Crystal, Symmetry, Theory, Result, experimental value
YCoSn3, No. 107, r2SCAN meta-GGA, interband ε2 (3 eV) 20; interband ε2 (5 eV) 9.4, -
Ba12Pd5O2, No. 12, r2SCAN meta-GGA, field gradient Vzz (O) -0.34 ×10²¹ V/m²; field gradient's asymmetry (O) 0.93; quadrupole coupling size (O) 0.211 MHz; highest NQR line (O) 0.056 MHz, -
Ag2CuCoO4, No. 10, r2SCAN+U, energy above hull 1 meV/atom; density 7.40 g/cm³, -
TiNi14Al, No. 123, r2SCAN meta-GGA, magnetisation 0.48 T; spin polarisation at Fermi level -76 %, -
CaAl12O19 (calcium hexaluminate), No. 194, r2SCAN meta-GGA, hole mass (in the ab plane) 1.2 m_e, -
BiPdTe, No. 198, HSE06 hybrid DFT, calculated band gap 0.00 eV, "band gap = 0 eV (cobaltite type, a metal, no gap)"
Y2ZnC, No. 194, r2SCAN meta-GGA, plasma frequency 2.69 eV; rms Fermi velocity 5.44 ×10⁵ m/s; resistivity times mean free path 37.6 ×10⁻¹⁶ Ω m²; lowest plasma frequency 0.30 eV; highest plasma frequency 3.29 eV; resistivity times mean free path along best axis 25.2 ×10⁻¹⁶ Ω m², -
AgCN, R3m, r2SCAN+rVV10, mean Bader charge (Ag) 0.59 e; mean Bader charge (C) 0.87 e; mean Bader charge (N) -1.46 e, -
C4H14O8P2Zn, No. 15, r2SCAN+rVV10, elastic constant (C11) 82.2 GPa; elastic constant (C12) 20.8 GPa; elastic constant (C13) 10.0 GPa; elastic constant (C22) 20.5 GPa; elastic constant (C23) 15.3 GPa; elastic constant (C33) 29.7 GPa, -
La2NiCu, P21/m, r2SCAN meta-GGA, nearest neighbours (Ni–Cu) 2.65 Å; nearest neighbours (La–Ni) 2.85 Å, -
TlCeVCl6, No. 163, r2SCAN+U+rVV10, volume 30.3 Å³/atom, -
SrPdCuSb2, P4/nmm, r2SCAN meta-GGA, interband ε2 (3 eV) 12; interband ε2 (5 eV) 8.0, -
Ce3CCl5, No. 15, r2SCAN+U, net moment 0.33 μB/atom, -
LaBi2O4Br, No. 123, r2SCAN meta-GGA, mean electron mass 0.29 m_e, -
PtRhSbO6, No. 163, r2SCAN meta-GGA, mean Bader basin volume (Pt) 12.2 Å³; mean Bader basin volume (Rh) 12.3 Å³; mean Bader basin volume (Sb) 8.9 Å³; mean Bader basin volume (O) 10.8 Å³, -
RbCeGeS4, P21/m, r2SCAN+rVV10, largest spin moment within a sphere 0.99 μB, -